Compound & Symmetry & Case & Method & Remark & Result \\
\hline
cubic MgIrSb & F$\bar{4}$3m, No. 216 & - & r2SCAN meta-GGA & - & theoretical density 9.35 g/cc; energy above the convex hull of competing phases 12 meV/atom; cohesive energy of the solid 4.24 eV per atom; N(E$_{F}$) 0.57 per eV per atom \\
tetragonal Sc$_{4}$Co$_{3}$Ru & P4/mmm, No. 123 & - & r2SCAN meta-GGA & - & formation energy per atom -0.37 eV per atom \\
rhombohedral Tb$_{7}$CoI$_{12}$ & R$\bar{3}$, No. 148 & - & HSE06 hybrid DFT & 4f levels left out & calculated VBM–CBM gap 0.62 eV \\
tetragonal Mo$_{5}$Ge$_{3}$ & I4/mcm, No. 140 & - & r2SCAN meta-GGA & - & shear modulus of elasticity 106 GPa; tensile modulus 276 GPa \\
monoclinic Cu$_{7}$AuGa$_{8}$O$_{16}$ & C2/m, No. 12 & (2 0 $\bar{1}$)-oriented surface & r2SCAN meta-GGA & - & surface formation energy 0.85 J/m² \\
antifluorite Rb2Te & Fm-3m & - & G₀W₀@r2SCAN (with r2SCAN's spin-orbit coupling added) & - & calculated lowest direct energy gap at the G0W0 level including spin–orbit interaction 3.64 eV; calculated energy difference between the lowest direct and fundamental quasiparticle gaps (G₀W₀ including spin–orbit coupling) 0.15 eV \\
CuCdAlS3 & Cm & Bi on S's site & the study of a defect (r2SCAN, along one configuration coordinate) & - & full width at half height of the defect luminescence band at 300 K 0.28 eV; Huang-Rhys factor of the defect 9.3 \\
monoclinic ordered GeSe$_{0.5}$S$_{0.5}$ & P2$_{1}$/m, No. 11 & - & an optimally tuned hybrid (PBE-based) & - & optimally tuned short-range exact-exchange fraction 24.3 %; Wannier spread Ω of the orbital used for tuning 2.91 Å² \\